First-principles data

[HSE06 ΔSCF on r2SCAN+rVV10 geometries] pristine β-Ga2O3(010), surface Ga atom (bonded to 3 O, and to C of the adsorbate; 0.1 Å above the adsorbate-free surface's top heavy atom; one of 2 alike) beside reacted AlEt3 (split into C4H10Al (on Ga and O) and C2H5 (on Ga)), coverage 0.73 per nm² (remark: its lab check passed, but had no case like this; the surface is metastable, as it has a lower form; other products may be lower): ΔBE(Ga 2p3/2) vs. the substrate peak = -0.37 eV